Computed values

Task: estimate the r2SCAN meta-GGA result for NiAs-type scandium monotelluride.
Answer: DOS within ~0.2 eV of EF 0.778 states/eV per atom

Q: What does HSE06 hybrid DFT give for Cd4PbTe5 (R-3m) (P = 3 GPa) (remark: doubtful)?
A: The DOS within ~0.2 eV of EF is 0.146 states/eV per atom.

Task: estimate the HSE06 hybrid DFT result for Mg2Sn2HgTe5 (P1) (on the lattice of Cd2Sn2HgTe5).
Answer: DOS within ~0.2 eV of EF 0.184 states/eV per atom

Task: estimate the DFT-LDA result for Co7In (Fm-3m) (P = 5 GPa).
Answer: DOS within ~0.2 eV of EF 1.593 states/eV per atom, spin polarisation near the Fermi level -64.45 % and max. atomic spin moment ms 1.434 Bohr magnetons